Calculated properties

AMSET (on r²SCAN's bands) run on PaTlO3 in Pm-3m, no. 221 finished: electron drift mobility in the photodiode = 4.3 cm²/Vs, μh (photodiode) = 19.0 cm²/Vs
AMSET (on r²SCAN's bands) run on tetragonal β-bismuth trioxide finished: electron drift mobility in the photodiode = 51.5 cm²/Vs, μh (photodiode) = 1.5 cm²/Vs
AMSET (on r²SCAN's bands) run on silver tetrabromoaluminate in P-42c, no. 112 finished: electron drift mobility in the photodiode = 13.0 cm²/Vs, μh (photodiode) = 1.3 cm²/Vs
AMSET (on r²SCAN's bands) run on In2PbS4 in Pnma, no. 62 finished: electron drift mobility in the photodiode = 11.1 cm²/Vs, μh (photodiode) = 4.6 cm²/Vs